Simulation summary

Within DFT (r2SCAN), Cu incorporated on the Si sublattice (Cu_Si) in 3C-SiC (neutral defect with 3 unpaired electrons) is found to have a direction-independent on-site spring constant k of copper of 10.5 eV/Å².
A Cu interstitial defect (Cu_i) in GaAs (in the q = +1 charge state) was studied in hybrid DFT (HSE06) (remark: rough, as it relaxed to another structure than r2SCAN's; that move may be an artifact of one k-point), where its direction-independent on-site spring constant k of copper equals 2.3 eV/Å².
Cu on Al's site in alpha-Al2O3 in R-3c (charge -2, Cu relaxed off the site) was studied in DFT (r2SCAN), where its on-site force constant of Cu along the softest direction equals 2.9 eV/Å², its Cu self-force constant in the principal direction of intermediate stiffness equals 12.7 eV/Å² and its on-site IFC of Cu (stiffest axis) equals 12.7 eV/Å².
Within DFT (PBEsol), interstitial Cu in wurtzite GaN in P63mc (charge +1) is found to have an on-site force constant of Cu along the softest direction of 6.6 eV/Å², a Cu self-force constant in the principal direction of intermediate stiffness of 11.3 eV/Å² and an on-site IFC of Cu (stiffest axis) of 11.3 eV/Å².
A Cu interstitial defect (Cu_i) in cubic diamond (C) (in the q = +1 charge state) was studied in DFT (r2SCAN) (remark: rough, as a distortion around the defect is nearly unstable), where its direction-independent on-site spring constant k of copper equals 33.1 eV/Å².